Calculated properties

A surface Si atom (bonded to 3 Si, and to C of the adsorbate; 0.4 Å below the adsorbate-free surface's top heavy atom; one of 2 alike) beside intact adsorbed CH2 on pristine p(2×2)-reconstructed Si(100) with buckled dimers (adsorbed at an areal density of 0.85/nm²) was studied in PBEsol ΔSCF on r2SCAN+rVV10 geometries, where its Si 2p3/2 XPS binding energy referred to the vacuum level of the surface before adsorption and calibrated to a single measured peak equals 104.20 eV and its Si 2p3/2 chemical shift referenced to the substrate's own Si 2p3/2 line equals -0.14 eV.